Computed values

We ran r²SCAN on a Si_{Ga} center in Co-Ni-Ga compound Co5Ni2Ga (#38) (1 out of 4) and found that its cell parameter a is 4.053 Å, its b is 4.913 Å, its c-axis lattice parameter is 8.753 Å, its doped-site bond distance d_avg, averaged over the 12 nearest neighbours is 2.466 Å and its volume change per atom is -0.777 %.

We ran r2SCAN+D3(BJ) on a Bi_{Se} center (site 3 of 4) in indium gallium selenide (In3GaSe4) (#160) (1 out of 16) and found that its cell parameter a is 4.005 Å, its c-axis lattice parameter is 49.46 Å, its doped-site bond distance d_avg, averaged over the 3 nearest neighbours is 2.680 Å and its volume change per atom is 1.297 %.

When InAlAsSb (R3m) is calculated with r²SCAN, the cell parameter a is 4.335 Å and the c-axis lattice parameter is 42.66 Å.

We ran r²SCAN on Sb substituting for Sn in a sheet of InSnTe (1 in 8) and found that its cell parameter a is 4.489 Å, its separation of the outermost nuclei along the surface normal is 9.303 Å, its doped-site bond distance d_avg, averaged over the 4 nearest neighbours is 2.860 Å and its ΔA_atom/A_atom is 0.605 %.

When Mn substituting for Rh in Ir3Rh2 (I4/mmm) (1 in 10) is calculated with r²SCAN, the cell parameter a is 2.704 Å, the c-axis lattice parameter is 19.16 Å, the doped-site bond distance d_avg, averaged over the 12 nearest neighbours is 2.710 Å and the volume change per atom is -0.034 %.

When Ga5AlP4Sb2 (#25) is calculated with r²SCAN, the cell parameter a is 4.012 Å, the b is 12.06 Å and the c-axis lattice parameter is 5.677 Å.

When a Ta_{Mo} center (site 2 of 2) in Mo3VS6Se2 (#187) (1 out of 9) is calculated with r2SCAN+rVV10, the cell parameter a is 3.223 Å, the c-axis lattice parameter is 24.93 Å, the doped-site bond distance d_avg, averaged over the 6 nearest neighbours is 2.441 Å and the volume change per atom is 0.384 %.

When Ti2TaSi6 (C222) is calculated with r²SCAN, the cell parameter a is 4.737 Å, the b is 8.175 Å and the c-axis lattice parameter is 6.561 Å.